Simulation summary

## amorphous Ga-Zn-O with Ga:Zn = 5:1, H atom (no metal; nearest O at 2.31 and 2.46 Å) with the most spin in its sphere at an O vacancy holding two H (charge +1; as unbonded H and H on metal; the missing O was bonded to 3 Ga; nearest metals Ga at 1.7 Å, Ga at 2.1 Å, Ga at 2.5 Å, Ga at 3.0 Å and Ga at 3.4 Å)
HSE06 on r2SCAN geometries results
remark: a learned potential made the glass; this form is never the stable one in HSE06
l = 0 component of the spin population in the atom's PAW augmentation sphere: 0.342 electrons

## amorphous Ga-Zn oxide (Ga:Zn = 1:5), O atom (neighbours Ga at 1.86 Å (which has 3 O), Zn at 2.01 Å (4 O), Zn at 2.04 Å (4 O), Zn at 2.05 Å (4 O); 2.9 Å from the defect) at an O vacancy (charge +1; the missing O was bonded to 2 Ga and 1 Zn; nearest metals Ga at 1.6 Å, Zn at 2.0 Å, Ga at 2.9 Å, Zn at 3.0 Å and Ga at 3.4 Å)
LAK on r2SCAN geometries results
remark: a learned potential made the glass; this form is never the stable one in HSE06
l = 0 component of the spin population in the atom's PAW augmentation sphere: 0.006 electrons
p-projected spin density integrated over the atomic PAW sphere: 0.061 electrons

## amorphous indium gallium zinc oxide with an atomic ratio of In:Ga:Zn = 2:1:3, O atom (neighbours Zn at 1.91 Å (which has 3 O), Zn at 1.92 Å (5 O), Zn at 1.96 Å (5 O), Zn at 2.36 Å (4 O); 2.6 Å from the defect) at interstitial H (charge 0; as H on metal; nearest metals Zn at 1.7 Å, Zn at 1.8 Å, Zn at 2.1 Å, Zn at 3.5 Å and Ga at 3.5 Å)
HSE06 on r2SCAN geometries results
remark: a learned potential made the glass; the structure isn't a minimum in HSE06; this form is never the stable one in HSE06
l = 0 component of the spin population in the atom's PAW augmentation sphere: 0.004 electrons
p-projected spin density integrated over the atomic PAW sphere: 0.134 electrons

## amorphous In-Ga-O with In:Ga = 1:5, Ga atom (neighbours O at 1.82, 1.86, 1.99 and 2.03 Å; nearest metal Ga at 2.81 Å; 1.82 Å from the defect) at an O vacancy (charge +1; the missing O was bonded to 3 Ga; nearest metals Ga at 1.6 Å, Ga at 1.8 Å, Ga at 2.1 Å, Ga at 3.2 Å and Ga at 3.9 Å)
r2SCAN results
remark: a learned potential made the glass; this form is never the stable one in HSE06
l = 0 component of the spin population in the atom's PAW augmentation sphere: 0.034 electrons
p-projected spin density integrated over the atomic PAW sphere: 0.050 electrons
spin-up minus spin-down d occupation in the atom's PAW sphere: 0.014 electrons

## amorphous Ga-Zn-O with Ga:Zn = 1:1, H atom (neighbours Ga at 1.64 Å (which has 3 O), Zn at 1.96 Å (3 O); nearest O at 2.82 and 2.84 Å) at an O vacancy holding one H (charge 0; as H on metal; the missing O was bonded to 2 Ga and 1 Zn; nearest metals Ga at 1.8 Å, Zn at 2.0 Å, Ga at 2.9 Å, Zn at 3.0 Å and Zn at 3.1 Å)
LAK on r2SCAN geometries results
remark: a learned potential made the glass; this form is never the stable one in HSE06
l = 0 component of the spin population in the atom's PAW augmentation sphere: 0.005 electrons

## amorphous In2O3, In atom (neighbours O at 2.04, 2.10, 2.10 and 2.32 Å; nearest metal In at 3.16 Å; 1.62 Å from the defect) at an O vacancy holding one H (charge 0; as H on metal; the missing O was bonded to 3 In; nearest metals In at 1.6 Å, In at 2.1 Å, In at 2.4 Å, In at 3.1 Å and In at 3.8 Å)
r2SCAN results
remark: a learned potential made the glass; this form is never the stable one in HSE06
l = 0 component of the spin population in the atom's PAW augmentation sphere: 0.042 electrons
p-projected spin density integrated over the atomic PAW sphere: 0.040 electrons
spin-up minus spin-down d occupation in the atom's PAW sphere: 0.011 electrons

## low-density amorphous structure of InGaZnO4 at 5.53 grams per cubic centimetre, O atom (neighbours Zn at 1.85 Å (which has 4 O), In at 2.11 Å (4 O), In at 2.15 Å (6 O); 2.87 Å from the defect) at an O vacancy (charge +1; the missing O was bonded to 2 In and 1 Ga; nearest metals In at 1.9 Å, In at 2.2 Å, Ga at 2.9 Å, Ga at 3.2 Å and Zn at 3.2 Å)
LAK on r2SCAN geometries results
remark: a learned potential made the glass; this form is never the stable one in HSE06
l = 0 component of the spin population in the atom's PAW augmentation sphere: 0.007 electrons
p-projected spin density integrated over the atomic PAW sphere: 0.065 electrons

## amorphous indium gallium zinc oxide with an atomic ratio of In:Ga:Zn = 1:1:4, Ga atom (neighbours O at 1.82, 1.84 and 1.92 Å; nearest metal Zn at 2.62 Å; 2.21 Å from the defect) with the most spin in its sphere at an O vacancy holding one H (charge 0; as H on metal; the missing O was bonded to 2 Ga and 2 Zn; nearest metals Zn at 1.4 Å, Ga at 1.9 Å, Ga at 2.3 Å, Zn at 2.6 Å and Zn at 3.0 Å)
r2SCAN results
remark: a learned potential made the glass; this form is never the stable one in HSE06
l = 0 component of the spin population in the atom's PAW augmentation sphere: 0.062 electrons
p-projected spin density integrated over the atomic PAW sphere: 0.085 electrons
spin-up minus spin-down d occupation in the atom's PAW sphere: 0.014 electrons

## amorphous In-Zn-O with In:Zn = 1:3, O atom (neighbours Zn at 1.93 Å (which has 4 O), Zn at 1.95 Å (3 O), Zn at 1.95 Å (3 O), In at 2.22 Å (5 O); 2.48 Å from the defect) at an O vacancy (charge +1; the missing O was bonded to 1 In and 3 Zn; nearest metals Zn at 2.0 Å, Zn at 2.2 Å, In at 2.4 Å, Zn at 2.8 Å and Zn at 3.4 Å)
LAK on r2SCAN geometries results
remark: a learned potential made the glass; it may ionize in a larger cell; this form is never the stable one in HSE06
l = 0 component of the spin population in the atom's PAW augmentation sphere: 0.009 electrons
p-projected spin density integrated over the atomic PAW sphere: 0.060 electrons

## amorphous In-Zn-O with In:Zn = 1:2, O atom (neighbours Zn at 2.02 Å (which has 4 O), In at 2.09 Å (6 O), In at 2.11 Å (4 O), Zn at 2.15 Å (5 O); 2.71 Å from the defect) at an O vacancy (charge +1; the missing O was bonded to 4 In; nearest metals In at 1.9 Å, In at 2.1 Å, In at 2.5 Å, Zn at 2.9 Å and In at 2.9 Å)
r2SCAN results
remark: a learned potential made the glass; it may ionize in a larger cell; this form is never the stable one in HSE06
l = 0 component of the spin population in the atom's PAW augmentation sphere: 0.006 electrons
p-projected spin density integrated over the atomic PAW sphere: 0.050 electrons

## non-crystalline Ga2O3, Ga atom (neighbours O at 1.78, 1.80, 1.84 and 1.88 Å; nearest metal Ga at 3.01 Å; 2.28 Å from the defect) at an O vacancy (charge +1; the missing O was bonded to 3 Ga; nearest metals Ga at 1.5 Å, Ga at 1.8 Å, Ga at 2.3 Å, Ga at 3.2 Å and Ga at 3.3 Å)
HSE06 on r2SCAN geometries results
remark: a learned potential made the glass; this form is never the stable one in HSE06
l = 0 component of the spin population in the atom's PAW augmentation sphere: -0.002 electrons
p-projected spin density integrated over the atomic PAW sphere: -0.003 electrons
spin-up minus spin-down d occupation in the atom's PAW sphere: 0.000 electrons

## amorphous In-Ga-Zn oxide (In:Ga:Zn = 2:3:1), O atom (neighbours Ga at 1.89 Å (which has 4 O), In at 2.22 Å (4 O), In at 2.27 Å (5 O), In at 2.41 Å (5 O); 3.0 Å from the defect) at an O vacancy (charge +1; the missing O was bonded to 3 In; nearest metals In at 2.0 Å, In at 2.1 Å, In at 2.5 Å, Zn at 3.4 Å and Ga at 3.5 Å)
r2SCAN results
remark: a learned potential made the glass; this form is never the stable one in HSE06
l = 0 component of the spin population in the atom's PAW augmentation sphere: 0.010 electrons
p-projected spin density integrated over the atomic PAW sphere: 0.067 electrons

## amorphous indium gallium zinc oxide with an atomic ratio of In:Ga:Zn = 2:1:1, In atom (neighbours O at 2.03, 2.17, 2.18, 2.18 and 2.20 Å; nearest metal Zn at 2.77 Å; 2.17 Å from the defect) at an O vacancy (charge +1; the missing O was bonded to 1 In, 1 Ga and 1 Zn; nearest metals Zn at 1.7 Å, Ga at 2.0 Å, In at 2.2 Å, Ga at 2.8 Å and Zn at 3.5 Å)
r2SCAN results
remark: a learned potential made the glass; it may ionize in a larger cell; this form is never the stable one in HSE06
l = 0 component of the spin population in the atom's PAW augmentation sphere: 0.017 electrons
p-projected spin density integrated over the atomic PAW sphere: 0.028 electrons
spin-up minus spin-down d occupation in the atom's PAW sphere: 0.016 electrons

## amorphous In-Ga-Zn oxide (In:Ga:Zn = 1:1:2), O atom (neighbours Ga at 1.82 Å (which has 4 O), Zn at 1.89 Å (4 O), Zn at 1.92 Å (3 O); 2.69 Å from the defect) at interstitial H (charge 0; as H on metal; nearest metals Zn at 1.6 Å, Zn at 2.1 Å, Zn at 2.8 Å, Zn at 3.2 Å and In at 3.3 Å)
HSE06 on r2SCAN geometries results
remark: a learned potential made the glass; the structure isn't a minimum in HSE06; this form is never the stable one in HSE06
l = 0 component of the spin population in the atom's PAW augmentation sphere: 0.006 electrons
p-projected spin density integrated over the atomic PAW sphere: 0.064 electrons

## amorphous In-Ga-O with In:Ga = 1:1, O atom (neighbours Ga at 1.85 Å (which has 4 O), Ga at 1.86 Å (3 O), In at 2.16 Å (5 O); 2.89 Å from the defect) at an O vacancy (charge +1; the missing O was bonded to 3 Ga; nearest metals Ga at 2.0 Å, Ga at 2.0 Å, Ga at 2.4 Å, In at 3.4 Å and Ga at 3.7 Å)
LAK on r2SCAN geometries results
remark: a learned potential made the glass; it may ionize in a larger cell; this form is never the stable one in HSE06
l = 0 component of the spin population in the atom's PAW augmentation sphere: 0.010 electrons
p-projected spin density integrated over the atomic PAW sphere: 0.044 electrons

## amorphous In-Ga-Zn oxide (In:Ga:Zn = 5:1:3), In atom (neighbours O at 2.03, 2.12, 2.20, 2.22 and 2.25 Å; nearest metal Zn at 3.14 Å; 2.03 Å from the defect) at an O vacancy holding one H (charge 0; as H on metal; the missing O was bonded to 2 In, 1 Ga and 1 Zn; nearest metals In at 2.0 Å, In at 2.0 Å, In at 2.6 Å, In at 3.3 Å and Ga at 3.5 Å)
HSE06 on r2SCAN geometries results
remark: a learned potential made the glass; the structure isn't a minimum in HSE06; it may ionize in a larger cell; this form is never the stable one in HSE06
l = 0 component of the spin population in the atom's PAW augmentation sphere: 0.036 electrons
p-projected spin density integrated over the atomic PAW sphere: 0.027 electrons
spin-up minus spin-down d occupation in the atom's PAW sphere: 0.010 electrons